At the HSE06 hybrid DFT level, a silicon–tungsten defect pair (Si_Hf–W_Hf) in monoclinic HfO2 (P21/c, #14) (total magnetic moment 1 μB for q = +3 and 0 μB for q = +2) (remark: the same atoms are lower as another defect; the host also self-traps holes; such energies were too low in their lab check) shows a vertical optical ionization energy, hole to the valence band, initial charge state +3 of 1.73 eV.